monoclinic La3 Ru2 Sn7 in P2/m, antimony on the tin site (SbSn) (site 3 of 4), 1 in 14 / HSE06 / substitution energy -0.32 eV
tetragonal Cr2 Nb1 W1 in P4/mmm, neutral tungsten vacancy (VW), 32-atom cell, from the pure elements / GGA-PBEsol / E_f 4.75 eV
tetragonal Ag3 Au2 in I4/mmm / HSE06 / electronic DOS in a window of about ±0.4 eV centered on the Fermi energy 0.217 states/eV per atom
rhombohedral Cd1 Mg3 Pt6 Si2 in R3m / r²SCAN / mean atomic volume 16.2 Å3/atom
orthorhombic MgTe (magnesium telluride) in Pmmn, (010) slab, 21.0 Å film / r²SCAN / surface formation energy 0.27 J m-2
F4 Mg1 Pd1, film with its surfaces parallel to the (010) planes, about 13 Å thick ({110} on the underlying tetragonal axes), with Cl for the outermost F / HSE06 / calculated bandgap 0.00 eV
L12 CrPt₃ in Pm3̄m / PBEsol+DMFT / maximum dynamically screened moment of a d shell in the paramagnetic state 3.505 Bohr magnetons / instantaneous d-shell moment (maximum over sites) 3.753 Bohr magnetons
(100)-oriented monoclinic Fe4 Ga1 Zn1 surface in C2/m, 7.0 Å film / HSE06 (remark: doubtful: the cells may differ in a second way, such as a distortion that only some of them made, so their differences needn't come from the stated change) / work function φ 4.58 eV
tetragonal Al4 As3 P1 in P4̄m2, beryllium on the aluminum site (BeAl) (next to 4 As), 1 in 16 / SevenNet-l3i5 (machine-learned potential) / substitution energy 0.51 eV
(010)-oriented monoclinic Ca1 Ga4 surface in C2/m, 12.1 Å film / r²SCAN / work function φ 3.99 eV
cubic lithium sulfide / HSE06@PBE / calculated bandgap 4.31 eV
triclinic Ba1 Mn1 O7 P2 in P1̄ / HSE06 / calculated largest spacing between adjacent energy levels near the Fermi level 5.154 eV / calculated HOMO-LUMO energy gap ΔEHL 5.154 eV / maximum site-projected spin moment 4.394 Bohr magnetons
orthorhombic Au1 V2 in Fmmm / PET-OMat-S (machine-learned potential) / compression modulus 168 GPa
monoclinic Ca1 Cr2 O8 Sr1 in C2/m / HSE06 / mixing energy relative to CaCrO₄ and SrCrO₄ in the Imma structure 0.335 meV atom⁻¹
orthorhombic Ag3 Au8 Ga2 in Cmmm, neutral gallium-on-gold antisite (GaAu) (9-fold site), 26-atom cell / r²SCAN / mean radial shift ⟨Δr⟩ of the defect's first neighbours (negative if inward) -0.021 Å / displacement d_max of the most displaced host atom 0.093 Å
tetragonal Au1 Rh1 Zr1 in I4mm / WC (remark: doubtful: it includes the strain energy of another functional's geometry) / heat of formation -0.69 eV per atom
rhombohedral Mg2 O6 Sc1 Ta1 in R3, zirconium on the scandium site (ZrSc), 1 in 4 / AM05 (remark: doubtful: it includes the strain energy of another functional's geometry) / substitution energy 1.88 eV
tetragonal Nb3 Ta2 Zr1 in P4/mmm, neutral zirconium vacancy (VZr), 24-atom cell, from the pure elements / r²SCAN / E_f 3.12 eV
orthorhombic Ni5 Pt6 Si1 in Cmmm / GGA-PBEsol / compression modulus 250 GPa
La5Pb3Sb in P63/mcm, Sn substituting for Pb, 8.33% Sn / HSE06 / electronic DOS in a window of about ±0.4 eV centered on the Fermi energy 0.494 states/eV per atom
(101̄0)-oriented rhombohedral N1 Sc3 Zn1 surface in R3̄c, 5.3 Å film / HISS / work function φ 3.28 eV
(001)-oriented tetragonal barium tungstate surface, 12.5 Å film / HSE06@PBE / calculated Eg^dir 6.354 eV
tetragonal La1 Sn1 Zn1 in I4/mmm / LDA / mean atomic volume 24.7 Å3/atom
RbCo3O6 in C2/m, (010) surface, 8.4 Å film / r²SCAN / maximum site-projected spin moment 2.060 Bohr magnetons